Simulation summary

amorphous InGaZnO4 (cooled at 3 K/ps), Zn atom (bonded to 5 O; 2.95 Å from the defect) at interstitial H (charge -1; as a hydroxyl; nearest metals Zn at 2.4 Å, Ga at 2.5 Å, In at 2.6 Å, In at 2.7 Å and Zn at 3.0 Å); HSE06 on r2SCAN geometries (remark: such values missed their lab check; a learned potential made the glass; it may ionize in a larger cell; metals trap two of the electrons, and in HSE06 such forms are almost never as stable as charge +1; includes a lasting rearrangement of the glass); C_Q (e²qQ/h) of ⁶⁷Zn: -28.7 MHz